* Si0.5Ge0.5(100) surface with OH bound to the Si atom and H to the Ge atom of each dimer, on alternating sides of the row, Ru atom (in O3Ru; bonded to 3 O, and to Ge of the surface) of reacted RuO4 (split into O2Ru (on Ge and Si), O (on Si) and O (on Ge and Si)), surface concentration Γ = 0.82 nm⁻²: PBEsol ΔSCF on r2SCAN+rVV10 geometries (remark: not checked against measurements; one random arrangement of the alloy; other products may be lower; less sure, as electrons probably drifted into a level that the hole pulls down; less sure for a transition metal in a compound) shift in Ru 3d5/2 core ionisation energy relative to ruthenium attached to 4 O in RuO4 gas -9.36 eV
* bare, unpassivated (110) RuAl, surface Ru atom (bonded to 6 Al and 4 Ru, and to N of the adsorbate; 0.1 Å above the adsorbate-free surface's top heavy atom) beside intact adsorbed EtNH2, surface concentration Γ = 1.00 nm⁻²: RPBE ΔSCF on r2SCAN+rVV10 geometries (remark: its lab check passed, but had no case like this) Ru 3d5/2 binding energy shift relative to the substrate peak 0.18 eV
* clean β-Si3N4(0001) surface, Ru atom (bonded to 7 C, and to N and Si of the surface) of intact adsorbed Ru(EtCp)2, surface concentration Γ = 0.67 nm⁻²: r2SCAN ΔSCF on r2SCAN+rVV10 geometries (remark: not checked against measurements; the surface is metastable, as it has a lower form; partly dissociated, with a bond stretched by over 18%; less sure for a transition metal in a compound) core-level Ru 3d5/2 binding-energy shift (relative to Ru bonded to 10 C in gaseous Ru(EtCp)2) 0.99 eV, initial-state part of the Ru 3d5/2 shift (relative to Ru bonded to 10 C in gaseous Ru(EtCp)2) 2.39 eV, final-state (screening) part of the Ru 3d5/2 shift (relative to Ru bonded to 10 C in gaseous Ru(EtCp)2) -1.40 eV